First-principles data

Formula, Space group, Method, Result
AsTeV, Immm, r2SCAN, average volume of vanadium atoms by Bader partitioning 10.9 Å³; average volume of arsenic atoms by Bader partitioning 21.6 Å³; average volume of tellurium atoms by Bader partitioning 27.5 Å³
FeMo4O15Sr5, P1, r2SCAN+U, average volume of strontium atoms by Bader partitioning 16.0 Å³; average volume of iron atoms by Bader partitioning 7.4 Å³; average volume of molybdenum atoms by Bader partitioning 9.8 Å³; average volume of oxygen atoms by Bader partitioning 12.7 Å³
CoPt5Rh4, Pmmm, r2SCAN, average volume of cobalt atoms by Bader partitioning 10.1 Å³; average volume of rhodium atoms by Bader partitioning 13.5 Å³; average volume of platinum atoms by Bader partitioning 15.9 Å³
weberite-type La3O7Ta, -, r2SCAN, average volume of lanthanum atoms by Bader partitioning 18.4 Å³; average volume of tantalum atoms by Bader partitioning 9.0 Å³; average volume of oxygen atoms by Bader partitioning 14.4 Å³
Mg2PdSn2, I4_1/amd, r2SCAN, average volume of magnesium atoms by Bader partitioning 6.8 Å³; average volume of palladium atoms by Bader partitioning 28.9 Å³; average volume of tin atoms by Bader partitioning 32.3 Å³
Ag2InTe4Tl, I-4, r2SCAN+rVV10, average volume of thallium atoms by Bader partitioning 30.0 Å³; average volume of silver atoms by Bader partitioning 25.6 Å³; average volume of indium atoms by Bader partitioning 25.0 Å³; average volume of tellurium atoms by Bader partitioning 41.4 Å³
LaAlGe, P63/mmc, r2SCAN, average volume of lanthanum atoms by Bader partitioning 24.3 Å³; average volume of aluminum atoms by Bader partitioning 14.3 Å³; average volume of germanium atoms by Bader partitioning 32.5 Å³
C9H4I2OS2, P2_1/c, r2SCAN+rVV10, average volume of carbon atoms by Bader partitioning 10.8 Å³; average volume of hydrogen atoms by Bader partitioning 6.0 Å³; average volume of oxygen atoms by Bader partitioning 17.4 Å³; average volume of sulfur atoms by Bader partitioning 25.3 Å³; average volume of iodine atoms by Bader partitioning 45.1 Å³
Pt5Sc4Sr, P4/mmm, r2SCAN, average volume of strontium atoms by Bader partitioning 17.9 Å³; average volume of scandium atoms by Bader partitioning 10.0 Å³; average volume of platinum atoms by Bader partitioning 26.3 Å³
Th2Rh5Ge2, P4/mmm, r2SCAN, average volume of thorium atoms by Bader partitioning 20.0 Å³; average volume of rhodium atoms by Bader partitioning 18.1 Å³; average volume of germanium atoms by Bader partitioning 15.0 Å³
SrMgZnGa2, I-4m2, r2SCAN, average volume of strontium atoms by Bader partitioning 19.9 Å³; average volume of magnesium atoms by Bader partitioning 7.6 Å³; average volume of zinc atoms by Bader partitioning 22.4 Å³; average volume of gallium atoms by Bader partitioning 29.8 Å³
AlTe4Y5, I4/m, r2SCAN+rVV10, average volume of yttrium atoms by Bader partitioning 17.6 Å³; average volume of aluminum atoms by Bader partitioning 37.9 Å³; average volume of tellurium atoms by Bader partitioning 40.6 Å³
PdPt4Rh3, I4/mmm, r2SCAN, average volume of rhodium atoms by Bader partitioning 13.6 Å³; average volume of palladium atoms by Bader partitioning 13.7 Å³; average volume of platinum atoms by Bader partitioning 15.8 Å³
CoMg30O32Zn, P4/mmm, r2SCAN+U, average volume of magnesium atoms by Bader partitioning 4.5 Å³; average volume of zinc atoms by Bader partitioning 8.4 Å³; average volume of cobalt atoms by Bader partitioning 8.8 Å³; average volume of oxygen atoms by Bader partitioning 13.9 Å³
La8Ge3Se4S, R-3m, r2SCAN+rVV10, average volume of lanthanum atoms by Bader partitioning 23.6 Å³; average volume of germanium atoms by Bader partitioning 35.7 Å³; average volume of selenium atoms by Bader partitioning 34.3 Å³; average volume of sulfur atoms by Bader partitioning 30.5 Å³
AuNaP, C2/m, r2SCAN, average volume of sodium atoms by Bader partitioning 10.0 Å³; average volume of gold atoms by Bader partitioning 29.6 Å³; average volume of phosphorus atoms by Bader partitioning 25.2 Å³
Au6BaSb4, P-6, r2SCAN, average volume of barium atoms by Bader partitioning 27.2 Å³; average volume of gold atoms by Bader partitioning 24.2 Å³; average volume of antimony atoms by Bader partitioning 24.1 Å³
AlGeLa3, Fmmm, r2SCAN, average volume of lanthanum atoms by Bader partitioning 26.4 Å³; average volume of aluminum atoms by Bader partitioning 32.2 Å³; average volume of germanium atoms by Bader partitioning 31.9 Å³
BeCl4KTl, P2_1/m, r2SCAN+rVV10, average volume of potassium atoms by Bader partitioning 20.0 Å³; average volume of thallium atoms by Bader partitioning 31.3 Å³; average volume of beryllium atoms by Bader partitioning 1.8 Å³; average volume of chlorine atoms by Bader partitioning 31.1 Å³
Fe4NiW, F-43m, r2SCAN, average volume of tungsten atoms by Bader partitioning 15.8 Å³; average volume of iron atoms by Bader partitioning 10.9 Å³; average volume of nickel atoms by Bader partitioning 12.2 Å³
B2Fe6P, Immm, r2SCAN, average volume of iron atoms by Bader partitioning 9.9 Å³; average volume of boron atoms by Bader partitioning 7.9 Å³; average volume of phosphorus atoms by Bader partitioning 13.9 Å³
Ba3CmSe7, Imm2, r2SCAN+rVV10, average volume of barium atoms by Bader partitioning 27.2 Å³; average QTAIM atomic volume of Cm 19.6 Å³; average volume of selenium atoms by Bader partitioning 34.3 Å³
Ac5GaTe8, I-4, r2SCAN+rVV10, average volume of gallium atoms by Bader partitioning 24.3 Å³; average volume of actinium atoms by Bader partitioning 26.5 Å³; average volume of tellurium atoms by Bader partitioning 41.7 Å³
IrMg3Y, P2_1/m, r2SCAN, average volume of yttrium atoms by Bader partitioning 17.2 Å³; average volume of magnesium atoms by Bader partitioning 15.1 Å³; average volume of iridium atoms by Bader partitioning 47.0 Å³
FeGe4Zn, I4/mcm, r2SCAN, average volume of iron atoms by Bader partitioning 11.8 Å³; average volume of zinc atoms by Bader partitioning 12.5 Å³; average volume of germanium atoms by Bader partitioning 17.1 Å³
Ca2Zn3GaGe4, P-4m2, r2SCAN, average volume of calcium atoms by Bader partitioning 14.8 Å³; average volume of zinc atoms by Bader partitioning 16.7 Å³; average volume of gallium atoms by Bader partitioning 18.7 Å³; average volume of germanium atoms by Bader partitioning 24.5 Å³
Au2MgSr, Pnma, r2SCAN, average volume of strontium atoms by Bader partitioning 19.8 Å³; average volume of magnesium atoms by Bader partitioning 7.2 Å³; average volume of gold atoms by Bader partitioning 35.7 Å³
Ga8Mo2W, C2/m, r2SCAN, average volume of tungsten atoms by Bader partitioning 17.9 Å³; average volume of molybdenum atoms by Bader partitioning 16.9 Å³; average volume of gallium atoms by Bader partitioning 14.2 Å³
HfNSc, P3m1, r2SCAN, average volume of scandium atoms by Bader partitioning 11.9 Å³; average volume of hafnium atoms by Bader partitioning 22.1 Å³; average volume of nitrogen atoms by Bader partitioning 13.2 Å³
Cu2CdO4, I41/a, r2SCAN, average volume of copper atoms by Bader partitioning 8.8 Å³; average volume of cadmium atoms by Bader partitioning 13.4 Å³; average volume of oxygen atoms by Bader partitioning 10.9 Å³
Ga5Nb2, P4/mbm, r2SCAN, average volume of niobium atoms by Bader partitioning 15.3 Å³; average volume of gallium atoms by Bader partitioning 17.7 Å³
Ca2Mg6Sn3, P-62m, r2SCAN, average volume of calcium atoms by Bader partitioning 17.3 Å³; average volume of magnesium atoms by Bader partitioning 11.0 Å³; average volume of tin atoms by Bader partitioning 60.2 Å³